Computed values

Within DFT-PBE, NbAs (space group I41md) is found to have a magnetization M of 0.00 μB per atom.

Within r2SCAN+rVV10, CaRh4P2 (space group Cmmm, no. 65) is found to have a density ρ of 8.10 g cm⁻³, a decomposition energy (negative if stable) of 89 meV per atom, an E_coh of 5.48 eV atom⁻¹ and a DOS at E_F of 0.61 per eV per atom.

Within DFT-r2SCAN, SmZn3As3 (space group P63/mmc) is found to have a heat of formation of -0.69 eV atom⁻¹.

Within r2SCAN+rVV10, U2O3Cl4 (space group C2/m, no. 12) is found to have a magnetization M of 0.00 μB per atom.